formula; symmetry; functional; result
InAu5; C2/m; r²SCAN; C46 -1.9 GPa
ZnNiZr2; P4/mmm; r²SCAN; "C11 166 GPa; C12 100 GPa; C13 102 GPa; C33 151 GPa; C44 46.8 GPa; C66 50.5 GPa"
triclinic CuWO4; P-1; r²SCAN; "C44 78.0 GPa; C55 56.5 GPa; C66 74.6 GPa; C14 -6.2 GPa; C15 -54.6 GPa; C16 -38.0 GPa"
CuPdCa2; P21/m; r²SCAN; "C44 28.8 GPa; C55 21.2 GPa; C66 29.4 GPa; C15 -1.2 GPa; C25 1.0 GPa; C35 3.1 GPa"
Au2La4O9; Pbcn; r²SCAN; "C11 200 GPa; C12 74.2 GPa; C13 80.1 GPa; C22 162 GPa; C23 84.9 GPa; C33 196 GPa"
CuIrS2; R-3m; r²SCAN; "C11 177 GPa; C12 68.4 GPa; C13 90.3 GPa; C33 301 GPa; C44 12.5 GPa; C14 -1.8 GPa"
C8H22Al2F2N2O8P2; P-1; r2SCAN+rVV10; "C44 4.9 GPa; C55 3.6 GPa; C66 16.2 GPa; C14 3.1 GPa; C15 1.7 GPa; C16 -0.2 GPa"
SnBSe3; P1; r2SCAN+rVV10; "C11 91.8 GPa; C12 10.3 GPa; C13 12.9 GPa; C22 41.1 GPa; C23 6.3 GPa; C33 41.9 GPa"
2H-VS2; -; r2SCAN+rVV10; "C11 182 GPa; C12 54.8 GPa; C13 9.3 GPa; C33 44.8 GPa; C44 10.3 GPa"
Bi2Ag2La; Cmcm; r2SCAN+rVV10; "C11 112 GPa; C12 49.4 GPa; C13 42.0 GPa; C22 80.9 GPa; C23 50.6 GPa; C33 115 GPa"
C6H6BrCdNO3; P-1; r2SCAN+rVV10; "C45 -1.5 GPa; C46 0.2 GPa; C56 -1.6 GPa"
BaCu6P4; I4/mmm; r²SCAN; "C11 163 GPa; C12 51.0 GPa; C13 68.9 GPa; C33 128 GPa; C44 43.9 GPa; C66 29.3 GPa"
V7Te12; C2/m; r2SCAN+rVV10; "C44 17.2 GPa; C55 14.7 GPa; C66 30.4 GPa; C15 1.2 GPa; C25 -0.6 GPa; C35 0.2 GPa"
IrPdAgO6; P-31c; r²SCAN; "C11 237 GPa; C12 120 GPa; C13 63.9 GPa; C33 100 GPa; C44 19.8 GPa; C15 -14.8 GPa"
SnAuDy; P63mc; r²SCAN; "C11 164 GPa; C12 86.1 GPa; C13 45.0 GPa; C33 126 GPa; C44 55.6 GPa"
Zn5AgCu4; P4/mmm; r²SCAN; "C11 142 GPa; C12 119 GPa; C13 123 GPa; C33 136 GPa; C44 86.4 GPa; C66 85.8 GPa"